the reaction CH3C(CH3)NCCH* → CH3C(CH3)N* + CHC* on Co/Si-terminated CoSi(100) was studied in harmonic transition-state theory on rev-vdW-DF2 (remark: this method missed its lab check on barriers; the barrier may be too low, as DFT didn't follow the whole path), where its log10 of the forward rate constant in s⁻¹ (200 °C) equals 5.5, its log10 of the forward rate constant in s⁻¹ (300 °C) equals 6.7, its log10 of the forward rate constant in s⁻¹ (400 °C) equals 7.6, its log10 of the backward rate constant in s⁻¹ (300 °C, per site at unit coverages) equals 2.7 and its log10 of the reaction probability per collision from the gas (300 °C) equals 0.0. Within r2SCAN+rVV10//rev-vdW-DF2, CH2NH2* dissociation to CHNH2* + H* on Si-terminated IrSi(011) (cell axes ordered b < a < c) (remark: the same calculation in rev-vdW-DF2 missed its lab check) is found to have an activation barrier from the adsorbed reactant of 0.88 eV. Within ωB97M-V//ωB97X-D3(BJ), the gas-phase dissociative ionization e⁻ + AlCpH → AlCp⁺ + H + 2 e⁻ (remark: not checked against measurements) is found to have a thermochemical threshold energy at 0 K of 8.73 eV. Within transition-state theory on rev-vdW-DF2//r2SCAN+rVV10, 1,2-ethanedithiol adsorbed on amorphous HfO2 with 6.7 OH per nm² (1.19 nm² cell) (remark: not checked against measurements; one patch of a glass that a learned potential made) is found to have a Arrhenius activation energy of molecular desorption (250 °C) of 0.96 eV, a log10 of the rate constant of molecular desorption in s⁻¹ (150 °C) of 5.8, a log10 of the rate constant of molecular desorption in s⁻¹ (250 °C) of 8.0, a log10 of the rate constant of molecular desorption in s⁻¹ (350 °C) of 9.5 and a log10 of the rate constant of molecular desorption in s⁻¹ (450 °C) of 10.5. Within LAK, a Ti vacancy in a stack of monoclinic ZrO2(010) between TiN(001) electrodes with 5.5 more O per nm² (interface 1, electrode-side interfacial plane, coordination 5 N + 1 O, 9.2×10^13 cm^-2) (remark: one site in one model; not checked against measurements) is found to have a formation energy at the electrode's Fermi level (against hcp Ti) of 3.77 eV. the reaction SiFI2* → SiFI* + I* on Si-terminated TaSi2(10-12) was studied in harmonic transition-state theory on RPBE//rev-vdW-DF2, where its log10 of the forward rate constant in s⁻¹ (200 °C) equals 11.3, its log10 of the forward rate constant in s⁻¹ (300 °C) equals 11.5 and its log10 of the forward rate constant in s⁻¹ (400 °C) equals 11.7. Sn on Hf's site in HfSiO4 (space group I41/amd) was studied in DD-RSH-CAM, where its transition level above valence band (0/-2) equals 6.17 eV and its transition level below conduction band (0/-2) equals 2.69 eV. Within RPBE//rev-vdW-DF2, TiNI2* → TiI2* + N* on TiN(100) (N/Ti-terminated) (remark: a much lower path may exist) is found to have an activation barrier from the adsorbed reactant of 3.51 eV. Zr5CSb3 (space group No. 193) was studied in r2SCAN, where its lattice constant a equals 8.406 Å and its lattice constant c equals 5.872 Å. A Si atom (in C5H16NSi2; bonded to N and 2 C, and to 2 W of the surface) of reacted SiMe3(NHSiMe3) (split into C5H16NSi2 (on W) and CH3 (on W)) on clean (110) surface of tungsten (at a coverage of 0.88/nm²) was studied in r2SCAN ΔSCF on r2SCAN+rVV10 geometries (remark: not checked against measurements; other products may be lower), where its core-level Si 2p3/2 binding-energy shift (relative to Si bonded to N and 3 C in gaseous SiMe3(NHSiMe3), after adding the adsorbate-free surface's work function) equals -0.72 eV, its initial-state part of the Si 2p3/2 shift (relative to Si bonded to N and 3 C in gaseous SiMe3(NHSiMe3), after adding the adsorbate-free surface's work function) equals 1.97 eV and its final-state (screening) part of the Si 2p3/2 shift (relative to Si bonded to N and 3 C in gaseous SiMe3(NHSiMe3), after adding the adsorbate-free surface's work function) equals -2.69 eV. Within r2SCAN, an O atom (of a hydroxyl; neighbours Ga at 1.89 Å (which has 4 O), In at 2.30 Å (6 O), In at 2.46 Å (5 O); H at 0.980 Å; 0.98 Å from the defect) at interstitial H (charge -1; as a hydroxyl; nearest metals Ga at 2.4 Å, In at 2.6 Å, In at 2.7 Å, Ga at 2.8 Å and Ga at 2.9 Å) in non-crystalline In-Ga oxide of metal composition In:Ga = 1:1 (remark: not checked against measurements; a learned potential made the glass; the structure isn't a minimum in HSE06; metals trap two of the electrons, and in HSE06 such forms are almost never as stable as charge +1; includes a lasting rearrangement of the glass; without the cell's charged background, about 0.2 eV higher per unit of positive charge; with the core hole its sign may differ) is found to have an initial-state O 1s binding-energy shift (relative to its element's mean in the defect-free film) of 1.60 eV and an initial-state O 1s binding-energy shift (relative to the same atom without the defect) of 1.76 eV. Within r2SCAN+SOC + Boltzmann transport with a constant mean free path, Hf2Be17 (space group R-3m) (r2SCAN structure) (remark: not checked against measurements) is found to have a transverse orbital magnetoresistance Δρ/ρ (averaged over three axes, with field times mean free path at 100 T nm) of 3.0 %, a transverse orbital magnetoresistance Δρ/ρ (averaged over three axes, with field times mean free path at 1000 T nm) of 63 %, a longitudinal orbital magnetoresistance Δρ/ρ (averaged over three axes, with field times mean free path at 100 T nm) of 1.6 % and a longitudinal orbital magnetoresistance Δρ/ρ (averaged over three axes, with field times mean free path at 1000 T nm) of 28 %. Within r2SCAN+rVV10, trifluoroacetylacetone (enol) adsorbed on bare Co(0001) (not dissociated, surface concentration 1.19E14 cm-2) is found to have a deformation energy of the surface of 0.25 eV, a deformation energy of the adsorbate of 2.37 eV, an interaction energy of the deformed adsorbate and surface of -4.23 eV and a nonlocal dispersion term of the adsorption energy of -0.79 eV. Within r2SCAN, a Cu-for-B substitution in c-boron nitride (in the q = -2 charge state) is found to have a displacement of Cu from the lattice site of 0.00 Å. wurtzite Al0.75Sc0.25N with Gd on 16.7% of the cation sites (stress-free, one quasi-random Al28Sc12Gd8N48 cell) was studied in LDA, where its longitudinal sound speed along c at open circuit equals 7.22 km/s. Within r2SCAN on PBEsol geometries, randomly placed N vacancies in TaN (space group P-6m2) (5.9 per 100 lattice sites, or 12% of the N sites) is found to have a rough share of the projected density of states at the Fermi level (on Ta) of 93 % and a rough share of the projected density of states at the Fermi level (on N) of 7 %. Within DD-PBE0 on HSE06 geometries, the carbon–vacancy complex (C_{Al}–V_{Al}) in alpha-Al2O3 (space group No. 167) (charge -1, spin 1/2, about C1 symmetry, nucleus: Al with 6 O at 1.80 to 2.05 Å, 1.94 Å from the atom with the most spin) is found to have a quadrupole coupling eQVzz/h of ²⁷Al of 6.15 MHz and a net spin on the atom (in its Voronoi cell) of -0.007 electrons. Within LAK on r2SCAN geometries, tin-doped R3m InGaZnO4 with a dopant concentration of 3.1×10²¹ cm⁻³ (25% of the indium sites) (periodically doped crystal, Ga and Zn segregated by layer, neutral dopants, cell held at the pristine r2SCAN size and shape, no spin-orbit interaction) (remark: not checked against measurements) is found to have a dopant scattering potential for electrons (rms matrix element times cell volume, between states 1.12 Å⁻¹ apart and 2.69 eV from the band edge) of 29 eV Å³. Within PBEsol + Boltzmann transport with a constant relaxation time, LiNi2Sn (space group Fm-3m) (r2SCAN structure) (remark: the same calculation in r2SCAN missed its lab check on Hall coefficients for a constant mean free path; the lattice has imaginary phonons at 295 K in one or more functionals) is found to have an ordinary weak-field Hall coefficient at 295 K (negative if electron-like) of 0.332 ×10⁻¹⁰ m³/C. Within rev-vdW-DF2//r2SCAN+rVV10, benzaldehyde adsorbed on bare monoclinic WO3(001) (not dissociated, surface concentration 0.92E14 cm-2) is found to have an adsorption energy (negative if bound) of -1.20 eV. a gas-phase ligand-exchange intermediate (reactants Ga(CH3)3 + AlI3, products Ga(CH3)2I + Al(CH3)I2) (singlet spin state, old bonds retained alongside the new) was studied in ωB97X-D3(BJ), where its entropy at 298 K and 1 bar relative to the separated reactants equals -179.2 J/(mol K), its Ga-Al distance (additional bond between the two reactants) equals 2.85 Å, its Ga-Al Mayer bond order (additional bond between the two reactants) equals 0.14 and its total Hirshfeld charge on the first reactant's atoms equals 0.12 e. Mn at the Σ3 (112)[1-10] symmetric tilt grain boundary in fcc Cu (one solute atom per 0.63 nm²) was studied in PBEsol (remark: only its sign in r2SCAN was checked against measurements), where its Rice-Wang change in the work of separation per solute atom (negative if embrittling) (solute at its most stable site on either fracture surface) equals 0.15 eV. Within ωB97M-V//PBE0-D3(BJ), the gas-phase reaction Al(OtBu)3 → Al(OH)(OtBu)2 + Me2C=CH2 (remark: not checked against measurements) is found to have a reaction enthalpy at 298 K of 63.5 kJ/mol, a Gibbs energy of reaction at 298 K and 1 bar of 5 kJ/mol, a Gibbs energy of reaction at 500 K and 1 bar of -38 kJ/mol and a Gibbs energy of reaction at 700 K and 1 bar of -81 kJ/mol. Within r2SCAN+rVV10, P42/nmc-phase ZrO2 whose cation sites are 12.5% Al and whose anion sites are 6.25% F (zero pressure, one Zr28Al4O60F4 SQS) (remark: not checked against measurements; the tetragonal cell is distorted, and is tetragonal only on average) is found to have a Hill bulk modulus of 192 GPa and a Hill shear modulus of 62 GPa. the aqueous conversion of [AsO2(HO2)2(OH)]²⁻ (trigonal bipyramidal, singlet, ligand bound by 2 O, protonated at O ×2) to [AsO(HO2)2(OH)3]²⁻ (octahedral, singlet, ligand bound by 2 O, protonated at O ×2) (balanced by liquid water; ligand, in any protonation state: peroxide) was studied in LC-ωPBE-D3(BJ)/SMD//B3LYP-D4 with no outer waters (remark: not checked against measurements), where its standard Gibbs energy change at 25 °C equals 24.5 kJ/mol. the gas-phase dissociative electron attachment e⁻ + InMe(OAc) → InMe⁻ + OAc was studied in B2GP-PLYP-D3(BJ)//ωB97X-D3(BJ) (remark: not checked against measurements), where its thermochemical threshold energy at 0 K equals 2.74 eV. gaseous C2H5Cl (name: chloroethane) was studied in PBE0-D3(BJ)//ωB97X-D3(BJ), where its vertical ionization energy equals 10.87 eV and its adiabatic ionization energy equals 10.68 eV. The band of the symmetric Si-O stretch of O bonded to two Si (mixed with the symmetric Si-C stretch of CH3 bonded to Si; rock of CH3 bonded to Si; one mode per cell) at the reacting site after the step O-H* + SiMe2(NMe2)2 → O-SiMe2(NMe2)* + HNMe2 on α-cristobalite SiO2(101) with a single-silanol density of 4.9 nm⁻² (cell area 1.6 nm²) was studied in rev-vdW-DF2 (remark: the product may have lower forms), where its mean length of the stretching bonds equals 1.638 Å. Within RPBE + transition-state theory with r2SCAN vibrations, a zirconium monovacancy (V_{Zr}) in ZrAl (space group No. 63) (remark: the same calculation in r2SCAN missed its lab check on diffusion in compounds; its lowest form is Al vacancy plus Al on Zr's site) is found to have a log10 of the defect's own diffusion coefficient in cm²/s at 300 °C (along b) of -20.0. one aluminum atom on an unsupported, defect-free monolayer of 1T-PtS2 was studied in r2SCAN+rVV10 (remark: not checked against measurements), where its barrier to pass through the sheet from its deepest site equals 2.86 eV. Within PBE0-D3(BJ)/SMD//B3LYP-D4, the aqueous cleavage of the Ge-Si bond of Ge(SiH3)(OH)2-SiH3 (a cluster model of SiGe) by HCl (3 further explicit waters, etchant at 1 mol/L, its parts already together, direct path with no adduct) (remark: this method missed its lab check; ωB97M-V's barriers for Ge and SiGe are far above those from measured etch rates) is found to have a Gibbs energy barrier at 25 °C (largest rise from the reactants or any minimum reached first, even off the path) of 142.0 kJ/mol and a log10 of the Eyring rate per bond in s⁻¹ (25 °C, 1 mol/L of preassociated etchant) of -12.1. Within HSE06 ΔSCF on r2SCAN geometries, an In atom (with a share of the trapped electrons; neighbours O at 2.06, 2.18 and 2.19 Å; nearest metal Zn at 2.63 Å; 1.86 Å from the defect) at an O vacancy (charge 0; the missing O was bonded to 1 In and 3 Zn; nearest metals Zn at 1.8 Å, In at 1.9 Å, Zn at 2.3 Å and Zn at 2.7 Å) in a-InGaZnO4 (low density, 5.24 g/cc) (remark: not checked against measurements; a learned potential made the glass) is found to have a core-level In 3d binding-energy shift (relative to its element's mean in the defect-free film) of -0.57 eV.